Computed values

Within LDA, Pd2SnGe (Pmn21) is found to have an electronic density of states near the Fermi level (within about 0.2 eV) of 0.236 states/eV per atom.